First-principles data

## RaPbZrTiO6 in P4mm
r²SCAN results
calculated smallest direct gap including spin–orbit coupling (SOC): 2.42 eV

## RbKHgCl$_{4}$ in P2$_{1}$/m
r2SCAN+rVV10 results
calculated smallest direct gap including spin–orbit coupling (SOC): 3.21 eV

## K$_{3}$TeI$_{7}$ in Cm
r2SCAN+rVV10 results
I 5p-band center vs. VBM (occupied states): -1.28 eV

## Mn$_{4}$ZnInC$_{2}$ in P-6m2
r²SCAN results
total magnetic moment per atom: 0.00 μB/atom

## TlZnF$_{6}$ in R-3
HSE06 results
largest unsigned sphere-projected magnetic moment among zinc sites: 0.22 μB
largest unsigned sphere-projected magnetic moment among fluorine sites: 0.13 μB

## CaPtAl$_{2}$ in R3m
r²SCAN results
plasma frequency: 5.33 eV
Fermi velocity v$_{F}$ (rms): 7.80 ×10⁵ m/s
product of resistivity and mean free path: 13.9 ×10⁻¹⁶ Ω m²
ω$_{p}$,min: 4.64 eV
maximum plasma frequency: 5.65 eV
resistivity scaling figure of merit ρλ for the best axis: 13.2 ×10⁻¹⁶ Ω m²

## Rb$_{2}$LiAl$_{3}$H$_{12}$ in R-3m
r²SCAN results
ΔE(VB1–VB2): 0.00 eV

## KGdCu$_{2}$F$_{8}$ in I422
r2SCAN shifted to the HSE06 gap results
long-wavelength refractive index: 1.49
high-frequency dielectric constant ε$_{∞}$: 2.23
real refractive index (589 nm): 1.50
optical anisotropy Δn in the long-wavelength limit: 0.020
optical anisotropy Δn (589 nm): 0.022
constringence: 80